Calculated properties

Task: estimate the MACE-MPA-0 (machine-learned potential) result for rhombohedral Ta$_2$Nb$_2$VC$_5$ (R3m) ((0001)-plane biaxial strain: +0.75%).
Answer: energy relative to the unstrained cell 2.224 meV/atom and mean in-plane stress, positive in tension 4.321 GPa

Q: What does PET-OMat-S (machine-learned potential) give for monoclinic ordered Hf$_{2.5}$Ti$_{0.5}$C$_2$N (C2/m)?
A: The bulk modulus is 243 GPa.

Q: What does HISS give for BaEuAg2Cu2Ge4 (C222) (+2% uniaxial strain along [001])?
A: The calculated band gap is 0.00 eV.

Q: What does r²SCAN give for LiGaS2 (I-42d)?
A: The mean electron mass is 0.38 m_e.

Task: estimate the TM result for orthorhombic Ti$_4$CN$_3$ (Cmmm) (uniaxial strain ε = +1.6% along [010]).
Answer: density of states within about 0.2 eV of the Fermi level 0.373 states/eV per atom

Task: estimate the PBEsol result for rhombohedral CuInSn$_6$ (R$\bar{3}$).
Answer: volume 25.3 Å³/atom

Q: What does PET-OMat-S (machine-learned potential) give for YNi2Ga (P63/mmc) (-4.5% biaxial strain in the (0001) plane)?
A: The energy relative to the unstrained cell is 53.15 meV/atom and the mean in-plane stress, positive in tension is -11.81 GPa.

Q: What does r2SCAN+D3(BJ) give for HBr phase III (Cmc21)?
A: The mean electron mass is 0.39 m_e.